Computed values

gas-phase ion-pair formation e⁻ + Mo(cod) → Mo⁻ + cod⁺ + e⁻, cod: 1,5-cyclooctadiene by ωB97M-V//ωB97X-D3(BJ) (remark: not checked against measurements) → Eth (thermochemical, 0 K) 9.48 eV
SiF2N(CH3)2* dissociation into N(CH3)2* and SiF2* on the Ni/Si-terminated NiSi(111) surface by rev-vdW-DF2 → N-Si bond length in the transition state (breaking bond) 2.92 Å, imaginary frequency of the transition state (magnitude, rigid slab) 68 cm⁻¹, Bader charge on the adsorbate in the transition state (net) -0.61 e, ZPE(TS) − ZPE(reactant state) -0.06 eV
amorphous mixed oxide of indium, gallium and zinc in the atomic proportions 1:1:2, O atom (bonded to 1 In and 3 Zn at 2.00 to 2.08 Å), quenched, defect-free, sample ID 4 by r²SCAN (remark: such values missed their lab check; a learned potential made the glass) → ¹⁷O quadrupole coupling constant (C_Q) -1.07 MHz, asymmetry parameter η of the electric field gradient tensor 0.55
a-InGaZnO4 at a low density of 5.53 g/cm³, In atom (bonded to 6 O at 2.13 to 2.46 Å), quenched, defect-free, sample ID 1 by r²SCAN (remark: such values missed their lab check, which had only other elements; a learned potential made the glass) → ¹¹⁵In quadrupolar coupling constant C_Q -169 MHz, asymmetry parameter η of the electric field gradient tensor 0.62
bixbyite diindium trioxide, Y on the In site (YIn), charge +1, spin 1/2, on the In site with 6 O at a mean 2.19 Å, about C2 symmetry, nucleus: In with 5 O at 2.10 to 2.20 Å, 2.53 Å from the atom with the most spin, mean of 2 alike by HSE06 → indium-115 quadrupole coupling constant eQV_zz/h -124 MHz, ηQ 0.83, integrated spin magnetization in the atom's Voronoi volume -0.003 electrons, l = 0 projected spin population in the atom's PAW sphere -0.005 electrons, site-projected net spin of p character (PAW sphere) -0.004 electrons, atomic d spin population ρd (PAW sphere) 0.004 electrons
OH-terminated amorphous HfO2 (6.7 OH nm⁻²), reaction InMe3 → InMe2* + Me* (InMe3 = trimethylindium), 1.19 nm² periodic slab model by r²SCAN+rVV10 (remark: one patch of a glass that a learned potential made; the saddle may be that of another motion) → Bader charge of the reacting Hf atom at the transition state 2.67 e, Bader charge of the reacting O atom at the transition state -1.31 e, Bader charge of the reacting In atom at the transition state 1.41 e, Bader charge of the reacting C atom at the transition state -0.51 e
H-transfer step from adsorbed CH2CHCH2O to the Rh(111) surface, CH2CHCH2O* → CH2CHCHO* + H* by rev-vdW-DF2 (remark: not checked against measurements) → reaction energy relative to isolated adsorbed species, without coadsorbate interactions -0.68 eV
gaseous (CH2SiCl2)2⁻, doublet, anion of: 1,1,3,3-tetrachloro-1,3-disilacyclobutane by ωB97X-D3(BJ) → shortest Si–Cl bond length 2.079 Å, length of the longest Si–Cl bond 2.282 Å, shortest Si–C bond length 1.846 Å, length of the longest Si–C bond 1.936 Å, R_C–H 1.088 Å
Hf0.5Zr0.5O2 (polar orthorhombic Pca2₁) doped with B on 6.25% of the cation sublattice and charge-balanced by vacancies on 1.56% of O sites, zero stress, single Hf15Zr15B2O63 SQS, single domain, axis 1 ∥ long axis, axis 3 ∥ P (fluorite reference) by HSE06 (remark: not checked against measurements) → elastic modulus C44 76 GPa, elastic modulus C55 28 GPa, elastic modulus C66 90 GPa
gas-phase FeI⁺ production via e⁻ + FeI(CO) → FeI⁺ + CO + 2e⁻ by ωB97M-V//ωB97X-D3(BJ) (remark: not checked against measurements) → Eth (thermochemical, 0 K) 9.22 eV
bare Mo(110) vs. amorphous Si3N4 (4.3 nm⁻² NH2, 4.3 nm⁻² NH), initial uptake of bis(acetylacetonato)dioxomolybdenum after the inhibitor acetylacetone (enol) (100 Pa; a full layer wherever it stays), precursor pressure of 10 Pa by transition-state theory on rev-vdW-DF2//r²SCAN+rVV10 (no better than guessing on published processes) (remark: this method missed its lab check on sticking probabilities; first steps on ideal surfaces, not a film's selectivity; one patch of a glass that a learned potential made; the limits are for a further step that takes 1 s or no time; the slab has a lower form; this approach missed its lab check on selectivity; uptake on Mo(110) is rough; uptake on Si3N4 may be too low) → lower limit of log_10[R_uptake(Mo(110))/R_uptake(Si3N4)] at 150 °C -17.0, lower limit of log_10[R_uptake(Mo(110))/R_uptake(Si3N4)] at 250 °C -16.7, lower limit of log_10[R_uptake(Mo(110))/R_uptake(Si3N4)] at 350 °C -15.6, upper limit of the log10 uptake-rate ratio Mo(110)/Si3N4 at 150 °C -11.2, upper limit of the log10 uptake-rate ratio Mo(110)/Si3N4 at 250 °C -9.0, upper limit of the log10 uptake-rate ratio Mo(110)/Si3N4 at 350 °C -7.5
4H-carborundum, Co interstitial (Co_i), M_tot = 2 μ_B at q = +1, M_tot = 1 μ_B at q = 0, metastable state at q = +1 by HSE06 (remark: one charge is never the lowest (negative U); such values missed their lab check) → FWHM at 0 K of the luminescence from electron capture by a centre of charge +1 0.34 eV, emission linewidth at 0 K for hole capture by the 0 charge state 0.32 eV
hexagonal ZnO (P63mc) with Y substituting for 2.78% of the Zn atoms (1.2×10²¹ cm⁻³), periodic dopants in charge state q = 0, undoped lattice parameters from r2SCAN, w/o SOC by r²SCAN (remark: the same calculation in HSE06 missed its lab check) → electron optical mass parallel to c for the rigid-band host at equal carrier concentration 0.457 m₀, optical effective mass perpendicular to the c axis (undoped host, rigid bands, same electron concentration) 0.477 m₀
isolated neutral Ti–Zn atom pair, energies in the center-of-mass system, classical scattering by the repulsive branch of the lowest state identified by scalar-relativistic MP2 (remark: not checked against measurements) → σMT(E = 100 eV) 3.43 Å², σMT(E = 300 eV) 2.03 Å², σMT(E = 1000 eV) 1.05 Å², σMT(E = 3000 eV) 0.544 Å²
gas-phase dipolar dissociation e⁻ + In(NH2) → In⁺ + NH2⁻ + e⁻ by ωB97M-V//ωB97X-D3(BJ) (remark: not checked against measurements) → Eth (thermochemical, 0 K) 8.13 eV
α-quartz SiO2(0001) with a geminal silanol density of 9.7 nm⁻², etch step (*O)SiF3 + Cl2(g) → *OCl + SiClF3(g) (Cl2 breaking the last Si-O back bond; once the site has reacted with 1 HF), lateral cell size: 1.44 nm² by transition-state theory on HSE06-D3(BJ)//r²SCAN+rVV10 with a ωB97M-V cluster correction (remark: r2SCAN+rVV10 missed its lab check on barriers; a lower path may exist) → log₁₀[r(1 Torr, 25 °C)/s⁻¹] for reaction from the gas phase (r per free site) -57.4, log₁₀[r(1 Torr, 250 °C)/s⁻¹] for reaction from the gas phase (r per free site) -32.1, log₁₀[r(1 Torr, 600 °C)/s⁻¹] for reaction from the gas phase (r per free site) -18.4, log base 10 of the per-second reaction rate constant of the adsorbed species at 25 °C -50.7, log base 10 of the per-second reaction rate constant of the adsorbed species at 250 °C -24.2
(111) face of iridium with one tin atom incorporated substitutionally in its first atomic layer by BEEF-vdW on rescaled rev-vdW-DF2 geometries (remark: the same calculation in rev-vdW-DF2 missed its lab check on pure metals) → energy to substitute tin for iridium, with solid α-tin and solid iridium as reservoirs -1.32 eV, E_segr from a like site at 4.4 Å depth to this site (negative if exothermic) -2.02 eV
α-Ga2O3 in R-3c, Pt on Ga's site by r²SCAN → Q_Bader(Pt), q = +2 1.80 e, Q_Bader(Pt), q = +1 1.62 e
wolfram in Im-3m, free-standing (110) slab, 0.67 nm thick,, 3 atomic planes, ordered array of 7 N adatoms per nm² on the upper surface, at 300 K, current flow in the [001] direction by PBEsol + non-self-consistent spin-orbit coupling on rescaled r²SCAN geometries (remark: not checked against measurements) → G_ball/W 7.85 G₀/nm, Sharvin conductance per unit area 0.909 ×10¹⁵ S/m², ratio of ballistic conductance per cross-sectional area to that of the bulk 1.02, ratio of electrical conductivity to that of the bulk for a common constant relaxation time 0.682, ballistic conductance normalized to the clean-film value in the same crystallographic direction 0.693
the gas-phase dissociative ionization e⁻ + MoHF → MoH + F⁺ + 2 e⁻ by CCSD(T)//ωB97X-D3(BJ) (remark: not checked against measurements) → Eth (thermochemical, 0 K) 22.33 eV
bare Mo(110), reaction MoCl5 → MoCl5* (between the inhibitors) at a full inhibitor layer of butanal (bound by butanal → C4H7O* + ½ H2; 5.9 per nm²), less one molecule per cell,, 1.54 nm² cell by optB88-vdW//r²SCAN+rVV10 (remark: not checked against measurements; the inhibitors move aside, over an unknown barrier; the top may be a constrained point on the way into the layer) → ETS relative to the separated reactants -1.36 eV
hydroxyl-terminated monoclinic-phase ZrO2(-111) carrying 4.5 bridging OH groups per nm², after 1.5 OH groups per nm² were each replaced by one F, reaction OH(surface) + HF(g) → F(surface) + H2O(g), in-plane supercell area: 1.33 nm2 by HSE06//r²SCAN+rVV10 (remark: not checked against measurements) → mean energy of reaction for building up this coverage from zero -0.57 eV, interval-averaged reaction energy (coverage from 0.8/nm² to the current coverage) -0.46 eV
a shorted capacitor of wurtzite Al0.67Sc0.33N (0001) between Nb-ended NbN(111) electrodes, 8 cation planes thick, ordered alloy with zigzag chains of the rarer cation, rock-salt NbN strained to fit the film, abrupt single-domain model by RPBE on r²SCAN+rVV10 geometries (remark: the same calculation in r2SCAN+rVV10 missed its lab check; the electrode is strained by up to 5.0%; a band edge may be pinned at the Fermi level; includes any change in the interface's bonding) → change in electron Schottky barrier height on polarization reversal (P away from minus toward the electrode) 0.59 eV
zinc blende ZnSe in F-43m, Ni on the Zn site (NiZn), total magnetic moment 2 μB for q = 0 and 1 μB for q = -1 by HISS (remark: such barriers missed their lab check, and real ones can be far lower) → classical electron-capture energy barrier from the crossing of the configuration-coordinate curves, initial charge 0 0.58 eV, Marcus barrier for electron capture in charge state 0 0.54 eV